TaCoNi2 in Pmmn by r2SCAN => formation energy -0.26 eV per atom